monoclinic HfO2 [P21/c, no. 14], nitrogen–niobium defect pair (N_O–Nb_Hf) by PBE0 → complex binding energy for (N_O-Nb_Hf)[5+] from N_O[4+] + Nb_Hf[+] (positive if bound) -0.80 eV, complex binding energy for (N_O-Nb_Hf)[3+] from N_O[2+] + Nb_Hf[+] (positive if bound) -0.40 eV, complex binding energy for (N_O-Nb_Hf)[0] from N_O[-] + Nb_Hf[+] (positive if bound) 0.71 eV, complex binding energy for (N_O-Nb_Hf)[-] from N_O[-] + Nb_Hf[0] (positive if bound) 0.14 eV, complex binding energy for (N_O-Nb_Hf)[2-] from N_O[-] + Nb_Hf[-] (positive if bound) -0.24 eV